Simulation summary

We ran optB88-vdW//rev-vdW-DF2 on splitting of CH3CH* into co-products CH3* and CH* on the (111) face of molybdenum (remark: not checked against measurements) and found that its ΔE of reaction with adsorbates at infinite separation is -0.49 eV. We ran optB88-vdW//rev-vdW-DF2 on the bond scission of adsorbed CH3O that gives CH3* and O* on ruthenium (10-15) (remark: not checked against measurements) and found that its ΔE of reaction with adsorbates at infinite separation is -0.85 eV.